With HSE06 hybrid DFT, we obtain for interstitial Cl in alpha-gallium(III) nitride (charge state +1) a d(Cl–N) to the closest N atom of 1.66 Å, a d(Cl–Ga) to the closest Ga atom of 2.19 Å, an interatomic distance r_Cl–Ga (2nd nearest Ga) of 2.32 Å and an interatomic distance r_Cl–N (2nd nearest N) of 2.35 Å.